DFT results

## CaSbAsO6 in P-31c, holes
r2SCAN with spin–orbit coupling results
remark: The holes are so heavy that they may hop rather than move in bands, which the calculation assumes
S at carrier concentration 1e+18 cm⁻³ and T = 900 K: 901 μV/K
S at carrier concentration 1e+19 cm⁻³ and T = 900 K: 703 μV/K
S at carrier concentration 1e+20 cm⁻³ and T = 900 K: 504 μV/K
S at carrier concentration 1e+21 cm⁻³ and T = 900 K: 307 μV/K

## LaYZr2O7 in Imma, holes
r2SCAN with spin–orbit coupling results
S at carrier concentration 1e+18 cm⁻³ and T = 900 K: 820 μV/K
S at carrier concentration 1e+19 cm⁻³ and T = 900 K: 621 μV/K
S at carrier concentration 1e+20 cm⁻³ and T = 900 K: 423 μV/K
S at carrier concentration 1e+21 cm⁻³ and T = 900 K: 224 μV/K

## ordered AgIn<sub>0.5</sub>Ga<sub>0.5</sub>Te<sub>2</sub> in I-4, conduction electrons
HSE06 with spin–orbit coupling results
S at carrier concentration 1e+18 cm⁻³ and T = 900 K: -347 μV/K
S at carrier concentration 1e+19 cm⁻³ and T = 900 K: -172 μV/K
S at carrier concentration 1e+20 cm⁻³ and T = 900 K: -93 μV/K

## D022 tantalum trialuminide, conduction electrons
r2SCAN with spin–orbit coupling results
remark: The undoped crystal's own electrons and holes change the coefficient by 10 μV/K or more up to 10²¹ per cm³ at 300 K, up to 10²¹ at 600 K and up to 10²¹ at 900 K, and the second set's often at heavier doping and lower temperature too. Those values hang on the overlap, and on giving electrons and holes the same relaxation time. HSE06 gives these bands no gap
S at carrier concentration 1e+18 cm⁻³ and T = 900 K: -7 μV/K
S at carrier concentration 1e+19 cm⁻³ and T = 900 K: -7 μV/K
S at carrier concentration 1e+20 cm⁻³ and T = 900 K: -12 μV/K
S at carrier concentration 1e+21 cm⁻³ and T = 900 K: -50 μV/K

## lithium zinc antimonide (LiZnSb) in F-43m, conduction electrons
r2SCAN with spin–orbit coupling results
remark: The undoped crystal's own electrons and holes change the coefficient by 10 μV/K or more up to 10¹⁸ per cm³ at 900 K, and the second set's often at heavier doping and lower temperature too. Those values hang on the gap, and on giving electrons and holes the same relaxation time. r2SCAN usually makes a gap too narrow. HSE06 gives these bands a gap of 1.17 eV
S at carrier concentration 1e+18 cm⁻³ and T = 900 K: -686 μV/K
S at carrier concentration 1e+19 cm⁻³ and T = 900 K: -536 μV/K
S at carrier concentration 1e+20 cm⁻³ and T = 900 K: -341 μV/K
S at carrier concentration 1e+21 cm⁻³ and T = 900 K: -170 μV/K

## SrCaAs2O7 in P-1, electrons
HSE06 with spin–orbit coupling results
S at carrier concentration 1e+18 cm⁻³ and T = 900 K: -541 μV/K
S at carrier concentration 1e+19 cm⁻³ and T = 900 K: -344 μV/K
S at carrier concentration 1e+20 cm⁻³ and T = 900 K: -162 μV/K

## SrSm2Al2O7 in I4/mmm, holes
r2SCAN with spin–orbit coupling results
S at carrier concentration 1e+18 cm⁻³ and T = 900 K: 819 μV/K
S at carrier concentration 1e+19 cm⁻³ and T = 900 K: 621 μV/K
S at carrier concentration 1e+20 cm⁻³ and T = 900 K: 424 μV/K
S at carrier concentration 1e+21 cm⁻³ and T = 900 K: 239 μV/K

## ZnPd2PtO6 in Cmmm, holes
r2SCAN with spin–orbit coupling results
remark: The undoped crystal's own electrons and holes change the coefficient by 10 μV/K or more up to 10²⁰ per cm³ at 300 K, up to 10²¹ at 600 K and up to 10²¹ at 900 K, and the second set's often at heavier doping and lower temperature too. Those values hang on the overlap, and on giving electrons and holes the same relaxation time. r2SCAN can close a real gap. HSE06 gives these bands a gap of 0.11 eV
S at carrier concentration 1e+18 cm⁻³ and T = 900 K: 69 μV/K
S at carrier concentration 1e+19 cm⁻³ and T = 900 K: 70 μV/K
S at carrier concentration 1e+20 cm⁻³ and T = 900 K: 77 μV/K
S at carrier concentration 1e+21 cm⁻³ and T = 900 K: 95 μV/K